With DFT (r2SCAN), we obtain for the (100) facet of MoWC in I-4m2 (t_film = 4.3 Å) a density of states N(E) averaged over approximately EF ± 0.2 eV of 0.509 states/eV per atom. With DFT-PBEsol, we obtain for a slab model of the (0001) surface of Co2Fe (approximately 12 Å thick, {111} in cubic notation, with platinum replacing the outermost cobalt) (remark: doubtful) a density of states N(E) averaged over approximately EF ± 0.2 eV of 0.808 states/eV per atom and a spin polarization around the Fermi energy of -46.47 %. Calculations on CoAl7 in C2/m with DFT-PBEsol yield a density of states N(E) averaged over approximately EF ± 0.2 eV of 0.462 states/eV per atom. With DFT-PBE, we obtain for HfN in P63/mmc a density of states N(E) averaged over approximately EF ± 0.2 eV of 0.251 states/eV per atom. Calculations on the (001) surface of rock-salt SiC in Fm-3m (16.2 Å film) with DFT (LDA) yield a density of states N(E) averaged over approximately EF ± 0.2 eV of 0.204 states/eV per atom. Calculations on a (010) film of TiGe2 (about 11 Å thick) with DFT (LDA) yield a density of states N(E) averaged over approximately EF ± 0.2 eV of 0.536 states/eV per atom. With DFT-PBE, we obtain for the (100) facet of VTa in Cmmm (t_film = 8.0 Å) a density of states N(E) averaged over approximately EF ± 0.2 eV of 1.140 states/eV per atom. Calculations on the (001) facet of Al4Ni3 in C2/m (t_film = 9.1 Å) with DFT-PBEsol yield a density of states N(E) averaged over approximately EF ± 0.2 eV of 0.550 states/eV per atom. Calculations on the (010) surface of Y2Mn2AlSb in Amm2 (7.9 Å film) with WC yield a density of states N(E) averaged over approximately EF ± 0.2 eV of 0.847 states/eV per atom, a spin polarization around the Fermi energy of -39.43 % and a maximum site-projected spin moment of 3.258 μB. Calculations on ordered W0.5Mo0.5Ge0.5Si1.5 in Amm2 with PBE+rVV10L (remark: doubtful) yield a density of states N(E) averaged over approximately EF ± 0.2 eV of 0.102 states/eV per atom. With DFT-PBE, we obtain for a slab model of the (101) surface of FeMn (approximately 8 Å thick, {111} in cubic notation, with palladium replacing the outermost manganese) (remark: doubtful: the cells may be in different spin or electronic states, so their differences needn't come from the stated change) a density of states N(E) averaged over approximately EF ± 0.2 eV of 1.126 states/eV per atom. Calculations on the (100) facet of CuBaSbF in P4/nmm (t_film = 6.8 Å) with DFT-PBE yield a density of states N(E) averaged over approximately EF ± 0.2 eV of 0.611 states/eV per atom. Calculations on the (010) facet of Ni3Pd2PtSi3 in Amm2 (t_film = 21.3 Å) with DFT (r2SCAN) yield a density of states N(E) averaged over approximately EF ± 0.2 eV of 0.271 states/eV per atom. With DFT (LDA), we obtain for Ni2CaSi2 in I4/mmm a density of states N(E) averaged over approximately EF ± 0.2 eV of 0.595 states/eV per atom. Calculations on a slab model of the (010) surface of GaTi2Si (roughly 10 angstroms thick, using the ordered phase's crystallographic axes, outermost gallium atoms replaced by cadmium) with DFT-PBEsol yield a density of states N(E) averaged over approximately EF ± 0.2 eV of 0.923 states/eV per atom, a spin polarization around the Fermi energy of -3.54 % and a maximum site-projected spin moment of 0.626 μB. Calculations on the (001) facet of orthorhombic PtSi in Pnma (t_film = 6.0 Å) with RPBE yield a density of states N(E) averaged over approximately EF ± 0.2 eV of 0.524 states/eV per atom. Calculations on NiPtCoFe3 in P3m1 with DFT (LDA) (remark: doubtful) yield a density of states N(E) averaged over approximately EF ± 0.2 eV of 1.040 states/eV per atom and a spin polarization around the Fermi energy of -10.64 %. With r2SCAN+SOC, we obtain for the (11-20) facet of Pd2ThH2 in P6/mmm (t_film = 9.2 Å) a density of states N(E) averaged over approximately EF ± 0.2 eV of 0.443 states/eV per atom. With DFT-PBE, we obtain for the (11-20) facet of MnCrTe2 in R3m (t_film = 4.4 Å) a density of states N(E) averaged over approximately EF ± 0.2 eV of 0.593 states/eV per atom, a spin polarization around the Fermi energy of 90.83 % and a maximum site-projected spin moment of 4.097 μB. With AM05, we obtain for the (110) facet of ordered InTe0.5Se0.5 in P4/mmm (t_film = 9.2 Å) a density of states N(E) averaged over approximately EF ± 0.2 eV of 0.430 states/eV per atom. With DFT-PBE, we obtain for the (001) facet of Pt (t_film = 13.9 Å) a density of states N(E) averaged over approximately EF ± 0.2 eV of 1.983 states/eV per atom. Calculations on a free-standing 2D crystal of HfSTe in P3m1 (2-layer) with DFT-PBE yield a density of states N(E) averaged over approximately EF ± 0.2 eV of 0.166 states/eV per atom. With DFT (r2SCAN), we obtain for the (101) surface of PtCuAl4 in P4/mmm (13.4 Å film) a density of states N(E) averaged over approximately EF ± 0.2 eV of 0.377 states/eV per atom. Calculations on the (001) facet of Sn4Ge3 in C2/m (t_film = 6.1 Å) with optB88-vdW yield a density of states N(E) averaged over approximately EF ± 0.2 eV of 0.369 states/eV per atom. With RPBE, we obtain for TaSi2 in I4/mmm a density of states N(E) averaged over approximately EF ± 0.2 eV of 0.281 states/eV per atom and an average electron speed at the Fermi level of 7.569 10⁵ m/s. Calculations on the (100) surface of PdNi5 in C2/m (7.5 Å film) with DFT-PBEsol yield a density of states N(E) averaged over approximately EF ± 0.2 eV of 1.711 states/eV per atom, a spin polarization around the Fermi energy of -82.37 % and a maximum site-projected spin moment of 0.811 μB. Calculations on the (100) facet of CoMo2S4 in C2/m (t_film = 11.3 Å) with RPBE yield a density of states N(E) averaged over approximately EF ± 0.2 eV of 0.590 states/eV per atom. With DFT (r2SCAN), we obtain for the (110) facet of CsCl-type RuSc (t_film = 13.4 Å) a density of states N(E) averaged over approximately EF ± 0.2 eV of 0.750 states/eV per atom. Calculations on FeB-type PtY with WC+SOC yield a density of states N(E) averaged over approximately EF ± 0.2 eV of 0.563 states/eV per atom. With DFT (LDA), we obtain for the (11-20) facet of hcp Re (t_film = 6.9 Å) a density of states N(E) averaged over approximately EF ± 0.2 eV of 0.992 states/eV per atom. With DFT-PBEsol, we obtain for the (010) facet of VGeSn in Fdd2 (t_film = 11.2 Å) a density of states N(E) averaged over approximately EF ± 0.2 eV of 0.909 states/eV per atom, a spin polarization around the Fermi energy of 14.54 % and a maximum site-projected spin moment of 1.586 μB. Calculations on ZrYCl2 in R3m with DFT (LDA) yield a density of states N(E) averaged over approximately EF ± 0.2 eV of 0.945 states/eV per atom and an average electron speed at the Fermi level of 0.951 10⁵ m/s.